oxygen vacancy near the a-La2O3/a-SiO2 interface, 1.6 Å deep in a-SiO2, measured from interface 1 | HISS (remark: one site in one model; a metastable level in HSE06; the defect moves or rebonds away from this site; a nearby site is lower; a lower state of another sort isn't counted; the same calculation in HSE06 missed its lab check) | transition level above valence band of amorphous La2O3 (+2/+1): 4.88 eV